Computed values

interstitial nitrogen just below the ruthenium (101̄1) surface, 4.5 N/nm² adlayer (3 per cell), weakest-bound atom placed in its most stable position 2.15 to 4.3 Å beneath the surface, all others adsorbed
functional: r²SCAN+rVV10 on rescaled rev-vdW-DF2 geometries
remark: the same calculation in rev-vdW-DF2 missed its lab check on pure metals
relative energy (on-surface nitrogen taken as zero): 2.52 eV